With r2SCAN+rVV10, we obtain for a surface Ru atom (bonded to H, 6 Al and 4 Ru; level with the adsorbate-free surface's top heavy atom; one of 2 alike) beside intact adsorbed Al(NMe2)3 on bare RuAl(110) (coverage 1.00 per nm²) a d(Ru–H) of 2.01 Å, a smallest bonded Ru–Al distance of 2.54 Å, a maximum Ru–Al bond length of 2.60 Å, a d_min(Ru–Ru) of 2.97 Å and a maximum Ru–Ru bond length of 3.02 Å.
Calculations on a surface Ru atom (bonded to H and 9 Ru, and to C of the adsorbate; level with the adsorbate-free surface's top heavy atom) beside the adsorbed product of the step AlMe3 → AlMe2* + Me* on adsorbate-free Ru(0001) (adsorbed at a surface density of 0.99 × 10¹⁴ per cm²) with r2SCAN+rVV10 (remark: the product may have lower forms) yield a d(Ru–H) of 1.89 Å, a d_min(Ru–Ru) of 2.59 Å, a maximum Ru–Ru bond length of 2.74 Å and a length of the Ru-C bond to the adsorbed species of 2.36 Å.